Calculated properties

Task: estimate the r2SCAN+rVV10 result for Mn replacing Si in Ba$_3$SiO$_5$ (I4/mcm, tetragonal) (1 of 4 replaced).
Answer: total spin magnetic moment of the cell 3 μ_B and maximum local spin moment 2.339 μ_B

Task: estimate the DFT (PBEsol) result for Rb replacing Cs in Cs$_2$KNiF$_6$ (Fm-3m, cubic) (1 of 8 replaced) (remark: doubtful).
Answer: ΔE$_{sub}$ 0.12 eV

Q: What does r2SCAN+rVV10 give for Cl replacing At in Fr$_2$ThAt$_6$ (Fm-3m, cubic) (1 of 24 replaced) (remark: doubtful: it includes the strain energy of another functional's geometry)?
A: The ΔE$_{sub}$ is -1.21 eV.

Task: estimate the r2SCAN+SOC result for Sr$_3$Pd (Cmcm, orthorhombic).
Answer: DOS near E$_F$ (about ±0.4 eV) 0.688 states/eV per atom

Task: estimate the DFT (PBEsol) result for U$_2$Ni$_2$In (P4/mbm, tetragonal).
Answer: mean atomic volume 18.2 A^3/atom

Q: What does AM05 give for HfPdCu (I4mm, tetragonal) (remark: doubtful: it includes the strain energy of another functional's geometry)?
A: The formation energy per atom is -0.52 eV per atom.

Task: estimate the DFT-LDA result for a neutral vacant Ni site in NiAl$_4$ (I4/mmm, tetragonal) (supercell of 45 atoms, under aluminum-rich conditions) (remark: doubtful: it includes the strain energy of another functional's geometry).
Answer: ΔE$_f$ 0.04 eV

Task: estimate the DFT (PBEsol) result for a (001) film of Ru2Co3 (about 13 Å thick ({110} on the underlying cubic axes), with Pd for the outermost Ru).
Answer: WF 4.59 eV

Q: What does rev-vdW-DF2 give for a neutral Ni vacancy (4-fold site) in Ni2HfGe2 (P4/nmm) (40-atom cell, from the pure elements) (remark: doubtful: it includes the strain energy of another functional's geometry)?
A: The ΔE$_f$ is 0.83 eV.

Task: estimate the TPSSh result for V substituting for Sn in Ca2SnO4 (Imma) (1 in 4).
Answer: calculated largest energy gap near the Fermi level 2.587 eV, calculated HOMO-LUMO gap 2.587 eV, total spin magnetic moment of the cell 1 μ_B and maximum local spin moment 0.976 μ_B
Measurements on undoped Ca2SnO4 (Pbam) find a band gap of 5.05 eV.

Q: What does DFT (r2SCAN) give for Sc$_2$Cu$_6$Ge (C2/m, monoclinic)?
A: The density is 6.994 g/cc, the mean nearest-neighbour distance is 2.446 angstrom, the cell parameter a is 8.535 angstrom, the b-axis length is 5.253 angstrom, the c is 5.835 angstrom and the angle between the a and c axes of the conventional cell is 99.18 degrees.

Task: estimate the DFT (PBEsol) result for Sc replacing Cu (site 1 of 2) in kesterite-type Cu$_2$ZnSnS$_4$ (1 of 8 replaced).
Answer: ΔE$_{sub}$ -1.46 eV

Q: What does hybrid DFT (HSE06) give for Mg5In (C2/m) (remark: doubtful)?
A: The DOS near E$_F$ (about ±0.4 eV) is 0.338 states/eV per atom.

Q: What does PET-OMat-S (machine-learned potential) give for the (100) face of Rh$_5$Pt$_2$ (I4/mmm, tetragonal) (t$_{film}$ = 4.0 Å)?
A: The surface energy σ is 2.20 J/m^2.

Task: estimate the DFT (r2SCAN) result for the (010) face of CrPd$_2$Au$_6$ (C2/m, monoclinic) (t$_{film}$ = 6.0 Å) (remark: not the ground state).
Answer: surface energy σ 1.31 J/m^2

Task: estimate the hybrid DFT (HSE06) result for Co$_8$LiZn$_3$Ge$_4$ (I4/mmm, tetragonal) (remark: doubtful: it includes the strain energy of another functional's geometry).
Answer: formation energy referenced to the P4/mmm phases of Co$_2$ZnGe and Co$_2$LiGe -39.38 meV per atom

Q: What does SevenNet-l3i5 (machine-learned potential) give for Pt$_3$Pd$_3$Ge$_2$Si (P-6, hexagonal)?
A: The K$_0$ is 168 GPa.

Task: estimate the PET-OMat-S+D3(BJ) (machine-learned potential) result for vanadium replacing Ti (site 2 of 2) in TiSiC$_2$ (R3m, rhombohedral) (1 of 8 replaced).
Answer: ΔE$_{sub}$ 0.30 eV

Q: What does r2SCAN+SOC give for a neutral Pt vacancy (site 4 of 4) in Pt4NiCuAl9 (P1) (45-atom cell)?
A: The DOS near E$_F$ (about ±0.4 eV) is 0.419 states/eV per atom.

Q: What does hybrid DFT (HSE06) give for WCoGe$_2$Si$_2$ (P4/mmm, tetragonal)?
A: The DOS near E$_F$ (about ±0.4 eV) is 0.187 states/eV per atom.

Task: estimate the PET-OMat-S (machine-learned potential) result for TiAl12 (Im-3).
Answer: mean atomic volume 17.1 A^3/atom

Q: What does DFT (PBEsol) give for ordered PbS$_{0.2}$Se$_{0.8}$ (I4/m, tetragonal) (remark: without LO-TO splitting)?
A: The top zone-centre optical mode is 167 1/cm.

Q: What does r2SCAN+D3(BJ) give for Cs$_2$VCl$_4$Br$_2$ (I4/mmm, tetragonal) (remark: doubtful: the run may have ended in a false, metastable or unconverged electronic or spin state)?
A: The DOS near E$_F$ (about ±0.4 eV) is 0.333 states/eV per atom, the degree of spin polarisation around E$_F$ is 98.67 % and the maximum local spin moment is 1.080 μ_B.

Task: estimate the HISS result for a neutral vacant S site (next to 1 Al, 2 Cr and 1 Zn) in ZnCrAlS$_4$ (Imma, orthorhombic) (periodic cell with 28 atoms).
Answer: calculated largest energy gap near the Fermi level 1.431 eV, calculated HOMO-LUMO gap 1.431 eV, total spin magnetic moment of the cell 12 μ_B and maximum local spin moment 3.081 μ_B

Task: estimate the DFT (r2SCAN) result for the (110) face of Mg$_5$Rh$_4$Pd (P4/mmm, tetragonal) (t$_{film}$ = 6.6 Å).
Answer: surface energy σ 1.68 J/m^2

Task: estimate the DFT (PBEsol) result for Zr replacing Ba (6-fold site) in palmierite-type Ba$_3$V$_2$O$_8$ (doped with 16.7% zirconium) (remark: doubtful: two programs disagree under PBEsol).
Answer: maximum local spin moment 1.319 μ_B

Q: What does HISS+SOC give for ordered Sn$_{0.5}$Ge$_{0.5}$Se (Cm, monoclinic) (remark: doubtful: the k-points may have missed a band edge, or a crossing of bands)?
A: The calculated HOMO-LUMO gap is 0.161 eV.

Q: What does DD-r2SCANH give for Pb2SnBr6 (R-3m)?
A: The calculated largest energy gap near the Fermi level is 3.518 eV and the calculated HOMO-LUMO gap is 3.518 eV.

Task: estimate the r2SCAN+D3(BJ) result for the (10-10) surface of Ti2N (P-31m) (11.8 Å film).
Answer: surface energy σ 2.93 J/m^2

Q: What does v2-sregTM give for HfZrC (P3m1, trigonal)?
A: The DOS near E$_F$ (about ±0.2 eV) is 0.675 states/eV per atom and the ⟨v$_F$⟩ is 3.086 10⁵ m/s.

Q: What does MS0 give for Na$_3$Ba$_2$SrAsSb$_2$ (Amm2, orthorhombic)?
A: The mean atomic volume is 32.8 A^3/atom.

Q: What does hybrid DFT (HSE06) give for SrCaZnAs$_2$ (Cmc2$_1$, orthorhombic)?
A: The cell parameter a is 4.285 angstrom, the b-axis length is 16.66 angstrom, the c is 7.088 angstrom, the density is 4.500 g/cc, the mean nearest-neighbour distance is 2.755 angstrom and the minimum interatomic distance is 2.544 angstrom.